Crystal & System & Functional & Remark & Result \\
\hline
bare monoclinic HfO2(001) & ordered monolayer of the phosphonic acid C6H2F5O3P (R-PO(OH)2 → RPO3H* + H*, R = pentafluorophenyl, H* on a surface anion) & BEEF-vdW on rev-vdW-DF2 geometries & not checked against measurements; the surface may rebuild to a lower form; a small difference, which magnifies errors; at one density or more, protons moved, so the layer isn't quite the equation's product; at one density or more, includes a rearrangement of the surface; at one density or more, the reference surface relaxed to a lower form & ΔE per added molecule (1.90 → 2.53 molecules/nm², ΔE < 0 favorable) -2.0 eV \\
•As≡Ga3 dangling bond with an added Cl, near the interface of HfO₂ on GaAs(110) & depth 1.1 Å in GaAs, interface 2 = lower (110) GaAs face meeting HfO₂ & DFT-r2SCAN & one site in one model; the site was built around H, so may be tight; a lower structure may be missing; the passivant also bonds to other atoms; a nearby site is lower; a lower state of another sort isn't counted; not checked against measurements & E_bind of Cl (isolated-atom reference, positive = stable against loss of the atom), same charge 0 with and without the atom 2.51 eV \\